PBEsol predicts that Li5PS (space group P4/mmm) has a formation energy from the elements of -0.95 eV/atom.
r2SCAN-L gives Sn2PtS3Te3 (space group P3m1) (remark: doubtful: it includes the strain energy of another functional's geometry) a formation energy from the elements of -0.28 eV/atom.
r2SCAN gives HfPbO4 (space group I4_1/a) a formation energy from the elements of -2.33 eV/atom.
HSE06 gives BaZnGe3 (space group I4mm) a formation energy from the elements of -0.32 eV/atom.
r2SCAN gives MgAs2 (space group Pna2_1) a formation energy from the elements of -0.40 eV/atom.
r2SCAN gives LaYW2N6 (space group Amm2) a formation energy from the elements of -1.15 eV/atom.
r2SCAN+rVV10 gives Sc6InGa2S3 (space group C2/m) a formation energy from the elements of -1.39 eV/atom.
LDA gives SnHg3S4 (space group P-43m) a formation energy from the elements of -0.25 eV/atom.